First-principles data

VSi2C3 (space group #36), ordered, space group Cmc21, 56% unlike pairs
functional: optB86b-vdW
remark: doubtful: it includes the strain energy of another functional's geometry
relative energy vs. the Cmc21 ordering with 44% heteroatomic pairs: 50.22 meV per atom